According to rev-vdW-DF2, formation of cyclo[C(CH2CH3)CH2CH2CH2CH2]* and H* from cyclo[CH(CH2CH3)CH2CH2CH2CH2]* on the Ir(100) facet has a breaking C-H bond distance at the TS of 1.53 Å, a modulus of the imaginary harmonic frequency of the transition structure on a rigid slab of 890 cm-1, a total net Bader charge of the adsorbed species in the TS geometry of 0.12 e and a ZPE difference between transition state and initial state of -0.14 eV.

At the rev-vdW-DF2 level, the reaction Ru(C6H6)(chd)* → Ru(cyclo[CH2CHCHCHCHCH])(C6H6)* + H* on Al-terminated RuAl(100) precovered with 14.9 Al per nm² (1.61 nm² cell, chd: 1,3-cyclohexadiene) (remark: the barrier may be too high, as the path starts above the reactants' lowest state; the layer is metastable; the barrier may be too low, as DFT didn't follow the whole path) shows a breaking C-H bond distance at the TS of 1.56 Å, a modulus of the imaginary harmonic frequency of the transition structure on a rigid slab of 673 cm-1, a total net Bader charge of the adsorbed species in the TS geometry of -1.16 e and a ZPE difference between transition state and initial state of -0.14 eV.

According to rev-vdW-DF2, the reaction (CH3)2NNH2* → CH3N(CH2)NH2* + H* on Rh(111) precovered with 3.0 PF3 per nm² (1.01 nm² cell) (remark: the barrier may be too high, as the path starts above the reactants' lowest state; the layer rearranges into a higher form than its reference, and a lower one may exist) has a breaking C-H bond distance at the TS of 1.57 Å, a modulus of the imaginary harmonic frequency of the transition structure on a rigid slab of 896 cm-1, a total net Bader charge of the adsorbed species in the TS geometry of 0.44 e and a ZPE difference between transition state and initial state of -0.19 eV.

At the rev-vdW-DF2 level, CH3OH* dissociation to CH2OH* and H* on the Ru(10-15) surface with 1.8 preadsorbed EtCp ligands per nm² (1.69 nm² cell) shows a breaking C-H bond distance at the TS of 1.44 Å, a modulus of the imaginary harmonic frequency of the transition structure on a rigid slab of 873 cm-1, a total net Bader charge of the adsorbed species in the TS geometry of -0.15 e and a ZPE difference between transition state and initial state of -0.16 eV.

At the rev-vdW-DF2 level, the CH2C(C)CH2* → CH2C(C)CH* + H* step on Al-terminated D0₂₃-ZrAl3(110) shows a breaking C-H bond distance at the TS of 1.54 Å, a modulus of the imaginary harmonic frequency of the transition structure on a rigid slab of 769 cm-1, a total net Bader charge of the adsorbed species in the TS geometry of -3.64 e and a ZPE difference between transition state and initial state of -0.15 eV.